Within DD-PBE0 on HSE06 geometries, the point defect $\mathrm{Ru_{Zr}}$ in monoclinic zirconium(IV) oxide (P2$_{1}$/c) (charge +2, spin 1, about C1 symmetry, nucleus: O with 1 Ru at 1.99 Å and 2 Zr at 2.12 to 2.13 Å, 1.99 Å from the atom with the most spin) (remark: the ground state is unsure) is found to have an a$_{iso}$(¹⁷O) of -4.34 MHz, an anisotropic ¹⁷O hyperfine coupling constant b (A∥ = a + 2b) of -4.16 MHz, a nuclear quadrupole coupling constant of ¹⁷O of -6.45 MHz and an integrated spin magnetization in the atom's Voronoi volume of 0.041 electrons.
Within r2SCAN on HSE06 geometries, $\mathrm{Zr_{Hf}}$–$\mathrm{La_{Hf}}$ in monoclinic hafnium(IV) oxide (charge 0, spin 1/2, about C1 symmetry, nucleus: O with 1 O at 2.09 Å and 4 Hf at 2.19 to 2.46 Å, 2.09 Å from the atom with the most spin) (remark: in a test radical the isotropic part was over 25% off the all-electron value) is found to have an a$_{iso}$(¹⁷O) of -93.8 MHz and an anisotropic ¹⁷O hyperfine coupling constant b (A∥ = a + 2b) of -69.1 MHz.
Ta on Al's site in alpha-Al2O3 (R-3c) (charge +1, spin 1/2, about C1 symmetry, nucleus: O with 3 Al at 1.84 to 2.01 Å and 1 Ta at 1.99 Å, 1.99 Å from the atom with the most spin) was studied in HSE06, where its a$_{iso}$(¹⁷O) equals -0.43 MHz, its anisotropic ¹⁷O hyperfine coupling constant b (A∥ = a + 2b) equals -7.89 MHz, its nuclear quadrupole coupling constant of ¹⁷O equals 1.74 MHz, its EFG asymmetry (V$_{xx}$ − V$_{yy}$)/V$_{zz}$ equals 0.39, its integrated spin magnetization in the atom's Voronoi volume equals 0.069 electrons and its spin-up minus spin-down p occupation in the atom's PAW sphere equals 0.020 electrons.